| crystal | case | method | remark | result |
|---|---|---|---|---|
| substitutional Re on the W site in amorphous Ru46W28N26 | site-averaged | PBEsol on r2SCAN geometries | not checked against measurements; a learned potential made the glass; only 2 sites gave a value; sites were chosen for an easy hop of the host's atom | binding energy of the solute–V_W pair at neighbouring sites (positive = bound) 0.21 eV; vacancy-mediated migration barrier into an adjacent W vacancy 1.43 eV; Q − Q_self for the vacancy hop, with W as the self-diffusing atom (barrier difference less binding) -0.07 eV |
| substitutional B on the W site in amorphous W39Si23N38 | site-averaged | PBEsol on r2SCAN geometries | not checked against measurements; a learned potential made the glass; some hops differ from the host atom's; only 1 site gave a value; sites were chosen for an easy hop of the host's atom | binding energy of the solute–V_W pair at neighbouring sites (positive = bound) 0.10 eV; Q − Q_self for the vacancy hop, with W as the self-diffusing atom (barrier difference less binding) -0.25 eV |
| substitutional P on the W site in amorphous W50Si20N30 | site-averaged | r²SCAN | not checked against measurements; a learned potential made the glass; some hops differ from the host atom's; some hops don't start from their lowest state; only 2 sites gave a value; sites were chosen for an easy hop of the host's atom | binding energy of the solute–V_W pair at neighbouring sites (positive = bound) 0.49 eV; Q − Q_self for the vacancy hop, with W as the self-diffusing atom (barrier difference less binding) -0.80 eV |
| substitutional In on the W site in amorphous Ru46W28N26 | site-averaged | RPBE on r2SCAN geometries | not checked against measurements; a learned potential made the glass; only 1 site gave a value; sites were chosen for an easy hop of the host's atom | binding energy of the solute–V_W pair at neighbouring sites (positive = bound) -0.46 eV; Q − Q_self for the vacancy hop, with W as the self-diffusing atom (barrier difference less binding) 0.38 eV |
| substitutional Zr on the W site in amorphous Ru46W28N26 | site-averaged | PBEsol on r2SCAN geometries | not checked against measurements; a learned potential made the glass; only 2 sites gave a value; sites were chosen for an easy hop of the host's atom | binding energy of the solute–V_W pair at neighbouring sites (positive = bound) -0.17 eV; vacancy-mediated migration barrier into an adjacent W vacancy 0.67 eV; Q − Q_self for the vacancy hop, with W as the self-diffusing atom (barrier difference less binding) -0.45 eV |
| substitutional Bi on the W site in amorphous W36Si14N50 | site-averaged | r²SCAN | not checked against measurements; a learned potential made the glass; only 1 site gave a value; sites were chosen for an easy hop of the host's atom | binding energy of the solute–V_W pair at neighbouring sites (positive = bound) 0.81 eV; Q − Q_self for the vacancy hop, with W as the self-diffusing atom (barrier difference less binding) -0.49 eV |